With r2SCAN meta-GGA, we obtain for Sr2Pd6In (space group C2/m, No. 12) a formation energy of -0.6 eV per atom.

With r2SCAN meta-GGA, we obtain for NbVMn (space group Amm2, No. 38) a nearest neighbours (V–Mn) of 2.40 Å, a nearest neighbours (Mn–Mn) of 2.46 Å, a nearest neighbours (V–V) of 2.46 Å and a nearest neighbours (Nb–V) of 2.87 Å.

With r2SCAN meta-GGA, we obtain for Ca2AgZn2P3 (space group P63/mmc, No. 194) a volume of 20 Å³ per atom.

With r2SCAN meta-GGA, we obtain for Hf4TiRh3 (space group Pmmm) a formation energy of -0.7 eV per atom.